r²SCAN with HSE06 band edges run on CsRb2CdH5 [I4/mcm], interstitial Rb finished: (+/0) donor level above the valence band = 3.59 eV, (+/0) donor level below the conduction band = 0.20 eV
DD-RSH-CAM run on 1T-HfS₂, point defect Mo_Hf finished: (+/0) donor level above the valence band = 0.30 eV, (+/0) donor level below the conduction band = 1.81 eV
r²SCAN with HSE06 band edges run on tetragonal Zn₃BeSe₄ [I4̄2m, no. 121], point defect F_Se finished: (+/−) transition level above the valence band = 1.92 eV, (+/−) transition level below the conduction band = 1.06 eV
r²SCAN with HSE06 band edges run on Bi25GaO39 [P1], interstitial Bi (remark: further charges may be stable) finished: (3+/+) transition level above the valence band = 2.56 eV, (3+/+) transition level below the conduction band = 0.86 eV
DFT-HSE06 run on cubic ordered Hg₀.₁₂₅Cd₀.₈₇₅Te [F4̄3m, no. 216], point defect Cdᵢ (remark: further charges may be stable) finished: (2+/+) double donor level above the valence band = 1.24 eV, (2+/+) double donor level below the conduction band = 0.04 eV, (+/0) donor level above the valence band = 1.28 eV, (+/0) donor level below the conduction band = 0.00 eV
r²SCAN with HSE06 band edges run on rutile GeO₂ [P4₂/mnm, no. 136], point defect Hᵢ finished: (+/0) donor level above the valence band = 3.71 eV, (+/0) donor level below the conduction band = 0.02 eV
DD-RSH-CAM run on orthorhombic inverse perovskite Ca₃SiO [Pnma, no. 62], point defect V_O (remark: further charges may be stable) finished: (+/0) donor level above the valence band = 0.04 eV, (+/0) donor level below the conduction band = 0.50 eV
DFT-HSE06 run on TlHgGaF6 [P312], Ga on Hg's site (remark: further charges may be stable) finished: (+/0) donor level above the valence band = 2.69 eV, (+/0) donor level below the conduction band = 1.20 eV
DFT-HSE06 run on tetragonal MgCdGe₂As₄ [I4̄, no. 82], point defect In_Cd finished: (+/0) donor level above the valence band = 1.11 eV, (+/0) donor level below the conduction band = 0.00 eV
DFT-HSE06 run on Ruddlesden-Popper Ca₃Ti₂O₇, point defect Gd_Ca, site 4a at 0 0.25 0 (remark: further charges may be stable; 4f levels left out) finished: (+/0) donor level above the valence band = 4.06 eV, (+/0) donor level below the conduction band = 0.00 eV
DFT-r2SCAN run on 4H-SiC, complex formed by Si-site vanadium and Si-site Ge finished: (+/0) donor level above the valence band = 1.00 eV, (0/−) acceptor level above the valence band = 1.80 eV
DFT-HSE06 run on tetragonal ordered Cd₀.₅Zn₀.₅Se [P4̄m2, no. 115], point defect Dy_Cd (remark: 4f levels left out) finished: (+/0) donor level above the valence band = 1.82 eV, (+/0) donor level below the conduction band = 0.02 eV
r²SCAN with HSE06 band edges run on Cu2MgSiSe2S2 [Fmm2], interstitial H finished: (+/−) transition level above the valence band = 1.01 eV, (+/−) transition level below the conduction band = 1.40 eV
r²SCAN+rVV10 with HSE06 band edges run on Hf2TeS6 [C2/m], Nb on Hf's site (remark: further charges may be stable) finished: (+/0) donor level above the valence band = 1.05 eV, (+/0) donor level below the conduction band = 0.71 eV, (0/−) acceptor level above the valence band = 1.33 eV, (0/−) acceptor level below the conduction band = 0.43 eV
r²SCAN with HSE06 band edges run on orthorhombic MgZn₂S₃ [Imm2, no. 44], point defect Eu_Zn finished: (+/0) donor level above the valence band = 1.08 eV, (+/0) donor level below the conduction band = 2.62 eV
r²SCAN with HSE06 band edges run on orthorhombic CaSe₂O₅ [Pbca, no. 61], point defect Na_Ca finished: (0/−) acceptor level above the valence band = 1.17 eV, (0/−) acceptor level below the conduction band = 3.73 eV